RPBE//rev-vdW-DF2 run on reaction Al(N(CH3)2)2(dmap)* → Al(N(CH3)2)(dmap)* + N(CH3)2* on Al/Cu-terminated η2-CuAl(001) (axes b < c < a), dmap: 1-dimethylamino-2-propoxide finished: ETS − EIS, with the adsorbed reactant as initial state = 0.86 eV, TS energy vs. gas-phase reactant = -0.04 eV
rev-vdW-DF2 run on the reaction Ru(dmbd)(CO)3* → Ru(CO)3* + dmbd* on Ru(0001) precovered with 10.1 H per nm², 1.59 nm² cell, dmbd: 2,3-dimethylbutadiene (remark: this method missed its lab check on clean surfaces' barriers; a ligand is bound by another atom than usual; the search may have missed a lower arrangement of the layer; a lower path may have been missed; only an estimate, as no saddle converged) finished: ETS − EIS, with the adsorbed reactant as initial state = 0.95 eV
rev-vdW-DF2 run on the reaction Ni(EtCp)2* → Ni(EtCp)* + (EtCp)* on Al/Ni-terminated NiAl(110) precovered with 1.8 CH3CH(CH2)CH3 per nm², 1.64 nm² cell (remark: this method missed its lab check on clean surfaces' barriers; DFT didn't follow the whole path) finished: ETS − EIS, with the adsorbed reactant as initial state = 0.99 eV, TS energy vs. gas-phase reactant = -0.21 eV
optB88-vdW//rev-vdW-DF2 run on the reaction Ni(iPr-amd)2* → Ni(iPr-amd)* + iPr-amd* on Ni/Si-terminated NiSi(111) precovered with 3.9 CH3 per nm², 1.54 nm² cell, iPr-amd: N,N'-diisopropylacetamidinate (remark: the same calculation in rev-vdW-DF2 missed its lab check on clean surfaces' barriers; an adsorbed state may be short-lived; the surface itself rearranges; the layer rearranges into a higher form than its reference, and a lower one may exist; a lower path may have been missed) finished: ETS − EIS, with the adsorbed reactant as initial state = 0.35 eV
r2SCAN+rVV10//rev-vdW-DF2 run on reaction Rh(CO)* → Rh* + CO* on Si-terminated MnP-type RhSi(011) (axes b < a < c) precovered with 2.5 Cl per nm², slab cell with a surface area of 1.58 nm² (remark: the same calculation in rev-vdW-DF2 missed its lab check on clean surfaces' barriers) finished: ETS − EIS, with the adsorbed reactant as initial state = 1.55 eV, reverse activation barrier from the separately adsorbed products = 0.72 eV, transition-state energy relative to that on the clean surface, both referenced to the gas phase = 0.14 eV
r2SCAN+rVV10//rev-vdW-DF2 run on dissociation of adsorbed AlI3 into adsorbed AlI2 and adsorbed I on the Al-terminated (110) surface of Al3Ti precovered with 6.4 I per nm², slab cell with a surface area of 1.4 nm² (remark: the same calculation in rev-vdW-DF2 missed its lab check on clean surfaces' barriers; the layer rearranges into a higher form than its reference, and a lower one may exist; an adsorbed state may be short-lived; it may split as it lands; the layer has a lower arrangement that the search missed; the surface itself rearranges; only an estimate, as no saddle converged; the reactant is unbound in this method, so this means little) finished: ETS − EIS, with the adsorbed reactant as initial state = 0.76 eV
optB88-vdW//rev-vdW-DF2 run on decomposition of surface-bound SiH2Cl2 to surface-bound SiH2Cl and Cl on Si-terminated PtSi(011) (b < a < c) bearing an F precoverage of 5.1 per nm², slab cell with a surface area of 1.58 nm² (remark: the same calculation in rev-vdW-DF2 missed its lab check on clean surfaces' barriers) finished: ETS − EIS, with the adsorbed reactant as initial state = 1.84 eV, TS energy vs. gas-phase reactant = 1.37 eV
rev-vdW-DF2 run on the reaction SiCl2N(C(CH3)(NCH3))(CH3)* → Me-amd* + SiCl2* on Co/Si-terminated CoSi2(110), Me-amd: N,N'-dimethylacetamidinate (remark: this method missed its lab check) finished: ETS − EIS, with the adsorbed reactant as initial state = 0.27 eV
r2SCAN+rVV10//rev-vdW-DF2 run on the reaction CH3CH(CH3)OH* → CH3CH(CH2)OH* + H* on Rh(111) precovered with 6.0 Cl per nm², 1.01 nm² cell (remark: the same calculation in rev-vdW-DF2 missed its lab check on clean surfaces' barriers; the slab's lower magnetic state isn't used) finished: ETS − EIS, with the adsorbed reactant as initial state = 0.84 eV, transition-state energy relative to that on the clean surface, both referenced to the gas phase = 0.15 eV
rev-vdW-DF2 run on reaction MoHCp(CO)3* → MoH(CO)3* + (Cp)* on Mo(110) precovered with 1.7 (Cp) per nm², slab cell with a surface area of 1.75 nm² (remark: this method missed its lab check on clean surfaces' barriers; an adsorbed state may be short-lived; it may split as it lands; only an estimate, as no saddle converged) finished: ETS − EIS, with the adsorbed reactant as initial state = 2.87 eV
RPBE//rev-vdW-DF2 run on CH2N(ads) → HCN(ads) + H(ads) on Mo3Si(110) (Si termination, Si precoverage 17.7 nm⁻²), slab cell with a surface area of 1.35 nm² (remark: the surface itself rearranges; the layer rearranges into a higher form than its reference, and a lower one may exist; the search may have missed a lower arrangement of the layer) finished: ETS − EIS, with the adsorbed reactant as initial state = 1.44 eV
r2SCAN+rVV10//rev-vdW-DF2 run on reaction Ru(Me-amd)2(CO)2* → Ru(Me-amd)2(CO)* + CO* on Al-terminated RuAl(100) precovered with 2.5 CH3 per nm², 1.61 nm² cell, Me-amd: N,N'-dimethylacetamidinate (remark: the same calculation in rev-vdW-DF2 missed its lab check on clean surfaces' barriers; the barrier may be far too high, as the path may not begin at the reactant's lowest pose; the saddle has no imaginary mode on a rigid slab; DFT didn't follow the whole path) finished: ETS − EIS, with the adsorbed reactant as initial state = 1.15 eV, transition-state energy relative to that on the clean surface, both referenced to the gas phase = -0.39 eV
optB88-vdW//rev-vdW-DF2 run on the reaction AlH(Me-amd)* → AlH* + Me-amd* on Al-terminated Ni2Al3(10-11), Me-amd: N,N'-dimethylacetamidinate (remark: the same calculation in rev-vdW-DF2 missed its lab check) finished: ETS − EIS, with the adsorbed reactant as initial state = 0.78 eV
RPBE//rev-vdW-DF2 run on the reaction CHCHCC* → CHCC* + CH* on Si/Ti-terminated Ti5Si3(0001) (remark: the program warned about an electronic state; a much lower path may exist) finished: ETS − EIS, with the adsorbed reactant as initial state = 1.80 eV
r2SCAN+rVV10//rev-vdW-DF2 run on reaction Hf(CH3O)(MeCp)(CH3)* → Hf(CH3O)(CH3)* + (MeCp)* on Hf/N-terminated HfN(100) (remark: the same calculation in rev-vdW-DF2 missed its lab check) finished: ETS − EIS, with the adsorbed reactant as initial state = 1.46 eV
RPBE//rev-vdW-DF2 run on the reaction Al(CH3CH(CH2)CH3)I2* → AlI2* + CH3CH(CH2)CH3* on Al/Cu-terminated θ-CuAl2(101) finished: ETS − EIS, with the adsorbed reactant as initial state = 0.86 eV, TS energy vs. gas-phase reactant = 0.20 eV
r2SCAN+rVV10//rev-vdW-DF2 run on reaction (Cp)* → cyclo[CCHCHCHCH]* + H* on Si-terminated HfSi(210) (axes b < c < a) (remark: the same calculation in rev-vdW-DF2 missed its lab check) finished: ETS − EIS, with the adsorbed reactant as initial state = 1.49 eV
RPBE//rev-vdW-DF2 run on SiH2I2(ads) → SiH2I(ads) + I(ads) on Si-terminated NbSi2(10-12), CH3O-precovered at 7.8 nm⁻², slab cell with a surface area of 1.53 nm² (remark: the surface itself rearranges; it may split as it lands; the saddle has no imaginary mode on a rigid slab; the layer rearranges into a higher form than its reference, and a lower one may exist; the reactant is unbound in this method, so this means little) finished: ETS − EIS, with the adsorbed reactant as initial state = 4.93 eV
r2SCAN+rVV10//rev-vdW-DF2 run on CNH2* → NH2* + C* on Si-terminated Mo5Si3(110) (remark: the same calculation in rev-vdW-DF2 missed its lab check) finished: ETS − EIS, with the adsorbed reactant as initial state = 1.87 eV
optB88-vdW//rev-vdW-DF2 run on OH(ad) → H(ad) + O(ad) on the Si-terminated tetragonal WSi2(112) slab pre-dosed with 14.5 O per nm², slab cell with a surface area of 1.24 nm² (remark: the same calculation in rev-vdW-DF2 missed its lab check on clean surfaces' barriers; the surface itself rearranges; the layer rearranges into a higher form than its reference, and a lower one may exist; the layer has a lower arrangement that the search missed; the layer rearranges into a lower form than its reference; may include a further rebuilding of the surface) finished: ETS − EIS, with the adsorbed reactant as initial state = 2.11 eV
RPBE//rev-vdW-DF2 run on Cp–SiI bond breaking, cyclo[CH(SiI)CHCHCHCH]* → (Cp)* + SiI*, on Si/Ti-terminated C54 TiSi2 (131) (lattice parameters a < b < c) finished: ETS − EIS, with the adsorbed reactant as initial state = 0.79 eV
rev-vdW-DF2 run on cleavage of SiH3CH3* into SiH2CH3* + H* on a tetragonal MoSi2(112) slab terminated by Si and pre-covered by 4.0 PF3 per nm², slab cell with a surface area of 1.24 nm² (remark: this method missed its lab check on clean surfaces' barriers; the surface itself rearranges; the layer rearranges into a lower form than its reference; the layer has a lower arrangement that the search missed; counts from the reactant's rearranged layer; the top may be too high, as its layer is in a higher form than the reactant's; the search may have missed a lower arrangement of the layer; only an estimate, as no saddle converged) finished: ETS − EIS, with the adsorbed reactant as initial state = 0.97 eV
optB88-vdW//rev-vdW-DF2 run on SiFI2* → SiFI* + I* step on ZrSi2(021) with Si termination and axes c < a < b (remark: the same calculation in rev-vdW-DF2 missed its lab check) finished: ETS − EIS, with the adsorbed reactant as initial state = 0.25 eV
RPBE//rev-vdW-DF2 run on the reaction HCOO* → HCO* + O* on Ir(100) finished: ETS − EIS, with the adsorbed reactant as initial state = 0.95 eV
r2SCAN+rVV10//rev-vdW-DF2 run on reaction cyclo[CCCHCHCH]* → CCHCHCHC* on Al-terminated D023-ZrAl3(110) (remark: the same calculation in rev-vdW-DF2 missed its lab check) finished: ETS − EIS, with the adsorbed reactant as initial state = 1.03 eV
rev-vdW-DF2 run on reaction Si2Cl6* → SiCl2SiCl3* + Cl* on Ni-terminated δ-Ni2Si(100) (axes b < a < c) precovered with 3.8 Cl per nm², slab cell with a surface area of 1.05 nm² (remark: this method missed its lab check on clean surfaces' barriers; the layer rearranges into a higher form than its reference, and a lower one may exist; DFT didn't follow the whole path) finished: ETS − EIS, with the adsorbed reactant as initial state = 0.55 eV
RPBE//rev-vdW-DF2 run on reaction Ni(CH2CHCH2)(Cp)* → Ni(CH2CCH2)(Cp)* + H* on Si-terminated NiSi2(111) precovered with 5.2 CH2CHCH2 per nm², slab cell with a surface area of 1.15 nm² (remark: the surface itself rearranges; the layer rearranges into a lower form than its reference; the layer has a lower arrangement that the search missed; counts from the reactant's rearranged layer; the top may be too high, as its layer is in a higher form than the reactant's; the search may have missed a lower arrangement of the layer; the reactant is unbound in this method, so this means little) finished: ETS − EIS, with the adsorbed reactant as initial state = 3.50 eV